| compound | symmetry | theory | elastic constant C33 [GPa] | elastic constant C44 [GPa] | Drude plasma energy (in the basal plane) [eV] | resistivity times mean free path, ρλ (mean over directions) [10⁻¹⁶ Ω m²] | resistivity times mean free path, ρλ (in the basal plane) [10⁻¹⁶ Ω m²] | Poisson's ratio (Hill average) |
|---|---|---|---|---|---|---|---|---|
| InSc₂ZnN | P4/mmm, tetragonal | DFT (PBEsol) | 127.3 | 77.01 | 3.568 | 21.63 | 19.65 | 0.238 |